Computed values

When Tm3N2 (R-3m, No. 166) is calculated with r2SCAN+D4, the V/N is 17.0 Å3/atom.
When Sc3SiTe2 (P-3m1, No. 164) is calculated with r2SCAN, the V/N is 24.0 Å3/atom.